Computed values

- SnO grown in a hydrogen ambient (10^−2.5 bar, 400 °C, anion share 1) with Li at a doping level of 10^20.1 cm⁻³ and given a post-growth anneal at 275 °C: VASP (PBEsol with hybrid band edges) (remark: hydrogen from H2 or its compound with the anion, whichever gives it the lower chemical potential) log10 of the hole concentration in cm⁻³ 20.10, log10 of the number of compensating elementary charges per cm³ 13.88, solid solubility as log10(atoms/cm³) 18.50, solute supersaturation Δμ 0.415 eV